Calculated properties

formula  symmetry  case  functional  remark  result
PdPtTeO₆  P3̄1c, trigonal  at 300 K  DFT (r2SCAN)  -  lattice thermal conductivity 16 W/(m K); isotopically pure lattice thermal conductivity 17 W/(m K); lattice thermal conductivity in 100 nm grains 8.5 W/(m K); lattice thermal diffusivity 6.4 mm²/s; isochoric heat capacity 2.57 MJ/(m³ K); heat capacity weighted anharmonic linewidth percent of frequency 0.71
Ba₂MgZrSe₅  Cmc2₁, orthorhombic  at 300 K  r2SCAN+rVV10  -  lattice thermal conductivity (a) 1.7 W/(m K); lattice thermal conductivity (b) 0.73 W/(m K); lattice thermal conductivity (c) 0.72 W/(m K)
LiMnPO₄  Cmcm, orthorhombic  at 600 K  r2SCAN+U  -  lattice thermal conductivity 3.1 W/(m K); isotopically pure lattice thermal conductivity 3.1 W/(m K); lattice thermal conductivity in 100 nm grains 2.8 W/(m K); lattice thermal diffusivity 0.90 mm²/s; isochoric heat capacity 3.50 MJ/(m³ K); heat capacity weighted anharmonic linewidth percent of frequency 7.4
V3As2O9  P4bm  at 600 K  r2SCAN+U+rVV10  -  lattice thermal conductivity 3.7 W/(m K); isotopically pure lattice thermal conductivity 3.7 W/(m K); lattice thermal conductivity in 100 nm grains 2.8 W/(m K); lattice thermal diffusivity 1.2 mm²/s; isochoric heat capacity 3.08 MJ/(m³ K); heat capacity weighted anharmonic linewidth percent of frequency 3.1
BaAsSe₃  P2₁/c, monoclinic  at 600 K  r2SCAN+rVV10  -  lattice thermal conductivity (a) 0.50 W/(m K); lattice thermal conductivity (b) 0.47 W/(m K); lattice thermal conductivity (c) 0.63 W/(m K)
SiAsTe3  R-3  at 300 K  r2SCAN+rVV10  -  lattice thermal conductivity 1.7 W/(m K); isotopically pure lattice thermal conductivity 1.7 W/(m K); lattice thermal conductivity in 100 nm grains 1.2 W/(m K); lattice thermal diffusivity 1.3 mm²/s; isochoric heat capacity 1.31 MJ/(m³ K); heat capacity weighted anharmonic linewidth percent of frequency 4.4
Ba₃NbAs₃O  Pnma, orthorhombic  at 600 K  r2SCAN+rVV10  -  lattice thermal conductivity (a) 1.4 W/(m K); lattice thermal conductivity (b) 1.1 W/(m K); lattice thermal conductivity (c) 0.74 W/(m K)
AlPSe₃S  P1, triclinic  at 300 K  r2SCAN+rVV10  -  lattice thermal conductivity (a) 4.1 W/(m K); lattice thermal conductivity (b) 4.0 W/(m K); lattice thermal conductivity (c) 4.7 W/(m K)
D022 VAl3  I4/mmm  at 600 K  DFT (r2SCAN)  metallic, and in good metals electrons carry most of the heat; the lattice part leaves out scattering by electrons, so may be too high  lattice thermal conductivity (a) 22 W/(m K); lattice thermal conductivity (b) 22 W/(m K); lattice thermal conductivity (c) 12 W/(m K)
HoP₅  P2₁/m, monoclinic  at 600 K  DFT (r2SCAN)  -  lattice thermal conductivity (a) 3.0 W/(m K); lattice thermal conductivity (b) 4.4 W/(m K); lattice thermal conductivity (c) 3.8 W/(m K)
YIn₃Se₄  R3̄m, rhombohedral  at 300 K  r2SCAN+rVV10  -  lattice thermal conductivity 0.83 W/(m K); isotopically pure lattice thermal conductivity 0.83 W/(m K); lattice thermal conductivity in 100 nm grains 0.77 W/(m K); lattice thermal diffusivity 0.55 mm²/s; isochoric heat capacity 1.50 MJ/(m³ K); heat capacity weighted anharmonic linewidth percent of frequency 7.6
BaTm₂NiO₅  Immm, orthorhombic  at 300 K  r2SCAN+U  -  lattice thermal conductivity (a) 3.8 W/(m K); lattice thermal conductivity (b) 3.8 W/(m K); lattice thermal conductivity (c) 2.9 W/(m K)
Sr₅Ga₆O₁₄  P2₁/c, monoclinic  at 300 K  DFT (r2SCAN)  -  lattice thermal conductivity 1.4 W/(m K); isotopically pure lattice thermal conductivity 1.5 W/(m K); lattice thermal conductivity in 100 nm grains 1.3 W/(m K); lattice thermal diffusivity 0.64 mm²/s; isochoric heat capacity 2.25 MJ/(m³ K); heat capacity weighted anharmonic linewidth percent of frequency 3.3
CuGaGeTe₄  I4̄, tetragonal  at 300 K  r2SCAN+rVV10  -  lattice thermal conductivity (a) 5.1 W/(m K); lattice thermal conductivity (b) 5.1 W/(m K); lattice thermal conductivity (c) 4.6 W/(m K)
TaPt₃  Pmmn, orthorhombic  at 600 K  DFT (r2SCAN)  metallic, and in good metals electrons carry most of the heat; by r2SCAN, their part is 22 W/(m K) at 300 K; the lattice part leaves out scattering by electrons, so may be too high  lattice thermal conductivity 2.9 W/(m K); isotopically pure lattice thermal conductivity 2.9 W/(m K); lattice thermal conductivity in 100 nm grains 2.6 W/(m K); lattice thermal diffusivity 1.1 mm²/s; isochoric heat capacity 2.64 MJ/(m³ K); heat capacity weighted anharmonic linewidth percent of frequency 2.2
CrSnAsO₆  P4₂nm, tetragonal  at 300 K  r2SCAN+U  -  lattice thermal conductivity 27 W/(m K); isotopically pure lattice thermal conductivity 28 W/(m K); lattice thermal conductivity in 100 nm grains 13 W/(m K); lattice thermal diffusivity 9.8 mm²/s; isochoric heat capacity 2.81 MJ/(m³ K); heat capacity weighted anharmonic linewidth percent of frequency 0.74
ScAs3O9  Cc  at 600 K  DFT (r2SCAN)  -  lattice thermal conductivity (a) 1.3 W/(m K); lattice thermal conductivity (b) 1.3 W/(m K); lattice thermal conductivity (c) 1.2 W/(m K)
3R-GaSe  -  at 600 K  r2SCAN+rVV10  -  lattice thermal conductivity 7.9 W/(m K); isotopically pure lattice thermal conductivity 8.1 W/(m K); lattice thermal conductivity in 100 nm grains 4.8 W/(m K); lattice thermal diffusivity 4.8 mm²/s; isochoric heat capacity 1.66 MJ/(m³ K); heat capacity weighted anharmonic linewidth percent of frequency 1.7
Y₂NBr₂Cl  C2/m, monoclinic  at 600 K  r2SCAN+rVV10  -  lattice thermal conductivity 1.9 W/(m K); isotopically pure lattice thermal conductivity 1.9 W/(m K); lattice thermal conductivity in 100 nm grains 1.6 W/(m K); lattice thermal diffusivity 1.1 mm²/s; isochoric heat capacity 1.70 MJ/(m³ K); heat capacity weighted anharmonic linewidth percent of frequency 3.3
SmMoO₄F  P2₁/c, monoclinic  at 300 K  DFT (r2SCAN)  -  lattice thermal conductivity (a) 2.1 W/(m K); lattice thermal conductivity (b) 1.8 W/(m K); lattice thermal conductivity (c) 2.4 W/(m K)
Sr₃AsP  P2₁/c, monoclinic  at 600 K  r2SCAN+rVV10  -  lattice thermal conductivity (a) 0.96 W/(m K); lattice thermal conductivity (b) 0.75 W/(m K); lattice thermal conductivity (c) 0.92 W/(m K)
ScCrN2  R-3m  at 600 K  DFT (r2SCAN)  -  lattice thermal conductivity (a) 20 W/(m K); lattice thermal conductivity (b) 20 W/(m K); lattice thermal conductivity (c) 17 W/(m K)
Ca₅Cr₃O₁₂Cl  P6₃, hexagonal  at 300 K  r2SCAN+U  -  lattice thermal conductivity (a) 1.1 W/(m K); lattice thermal conductivity (b) 1.1 W/(m K); lattice thermal conductivity (c) 2.0 W/(m K)
Ca₂ZnP₂  Cmc2₁, orthorhombic  at 300 K  DFT (r2SCAN)  -  lattice thermal conductivity (a) 4.1 W/(m K); lattice thermal conductivity (b) 1.9 W/(m K); lattice thermal conductivity (c) 2.8 W/(m K)